formula	symmetry	functional	film's extinction coefficient k at 365 nm	film's refractive index n at 365 nm
Cu5Si2	#63	r²SCAN, with independent particles	2.73	1.91
BiV5O10	#1	r²SCAN+U with the gap of HSE06, with independent particles	0.83	2.51